{"compound": "amorphous Si₄₄O₆₆ cell representing SiOₓ at x = 1.5", "system": "one triplet O2 molecule, at one cell's bottleneck, in a ring of 7 Si and 5 O atoms, centred 2.14 Å from the nearest atom of the undisturbed glass, closest contact O to O 2.55 Å, at the transition state", "method": "r2SCAN+rVV10", "remark": "the glass is a bond-switching model; the search can miss sites where the gas takes an electron or reacts", "ω_harm of the guest (highest mode, fixed host) [1/cm]": 1610, "ω_harm of the guest (2nd highest mode, fixed host) [1/cm]": 250, "3rd highest guest harmonic frequency in the frozen-host approximation [1/cm]": 240, "4th highest harmonic normal-mode frequency of the gas species with the glass network fixed [1/cm]": 170, "5th highest harmonic normal-mode frequency of the gas species with the glass network fixed [1/cm]": 160}
{"compound": "amorphous As2Se3", "system": "one H2O molecule, at one cell's lowest site, centred 2.77 Å from the nearest atom of the undisturbed glass, closest contact H to Se 2.38 Å, at rest", "method": "r2SCAN+rVV10", "remark": "a learned potential made the glass", "7th highest harmonic normal-mode frequency of the gas species with the glass network fixed [1/cm]": 160, "8th highest harmonic normal-mode frequency of the gas species with the glass network fixed [1/cm]": 130, "9th highest harmonic normal-mode frequency of the gas species with the glass network fixed [1/cm]": 90}